First-principles data

Q: What does PBEsol+D3(BJ) give for a free-standing 2D crystal of BiSb3TeSe5 (remark: doubtful: it includes the strain energy of another functional's geometry)?
A: The mixing energy relative to isostructural BiSb3Te6 and BiSb3Se6 sheets is 21.30 meV atom⁻¹.

Task: estimate the GGA-PBEsol result for a free-standing 2D crystal of BiSb3Te2Se4.
Answer: mixing energy relative to isostructural BiSb3Te6 and BiSb3Se6 sheets 15.43 meV atom⁻¹